DFT results

zinc-blende SiC, Cr_Si, charge state +1, 1 unpaired electron by r²SCAN + T-matrix (remark: not checked against measurements; the defect's scattering is probably a little low; a charged defect's resonance can depend on the cell's size; leaves out scattering by the defect's spin or reorientation) => f_res,min from the phonon scattering phase shifts, sharp or broad resonance 7.1 THz
alpha-Al2O3 (space group R-3c), Ni on Al's site, charge -1, 2 unpaired electrons by HSE06 (partly with r²SCAN force constants) + T-matrix (remark: not checked against measurements; the defect's scattering is probably a little low; a charged defect's resonance can depend on the cell's size; leaves out scattering by the defect's spin or reorientation) => f_res,min from the phonon scattering phase shifts, sharp or broad resonance 7.4 THz
diamond cubic Si (space group Fd-3m, no. 227), Ag_Si, in the q = +1 charge state by PBEsol (partly with r²SCAN force constants) + T-matrix (remark: not checked against measurements; rough, as its electronic state depends on the k-points; the force constants are rough; sensitive to a small gap between the defect's levels) => f_res,min from the phonon scattering phase shifts, sharp or broad resonance 1.4 THz
α-GaN, gallium vacancies, in the q = -3 charge state by HSE06 (partly with r²SCAN force constants) + T-matrix (remark: not checked against measurements; the defect's scattering is probably a little low; a charged defect's resonance can depend on the cell's size; a lower structure may have been missed; this charge state may not be the stable one) => f_res,min from the phonon scattering phase shifts, sharp or broad resonance 4.2 THz
ZnInGaO4 (space group R3m), Fe on Zn's site, ordered model, charge +1, 5 unpaired electrons by HSE06 (partly with r²SCAN force constants) + T-matrix (remark: not checked against measurements; the defect's scattering is probably a little low; a charged defect's resonance can depend on the cell's size; leaves out scattering by the defect's spin or reorientation; the real, disordered material conducts heat much less well) => f_res,min from the phonon scattering phase shifts, sharp or broad resonance 5.4 THz
sphalerite ZnTe, B on Zn's site, charge +1 by HSE06 (partly with r²SCAN force constants) + T-matrix (remark: not checked against measurements; the defect's scattering is probably a little low; a charged defect's resonance can depend on the cell's size) => f_res,min from the phonon scattering phase shifts, sharp or broad resonance 2.5 THz
zinc-blende GaAs (space group F-43m), interstitial Si, neutral by r²SCAN + T-matrix (remark: not checked against measurements; its structure depends on the supercell's size) => f_res,min from the phonon scattering phase shifts, sharp or broad resonance 1.1 THz
B4 ZnO, Zr_Zn, in the q = +2 charge state by r²SCAN + T-matrix (remark: not checked against measurements; the defect's scattering is probably a little low; a charged defect's resonance can depend on the cell's size; the change in the bonds probably reaches beyond the atoms calculated) => f_res,min from the phonon scattering phase shifts, sharp or broad resonance 1.5 THz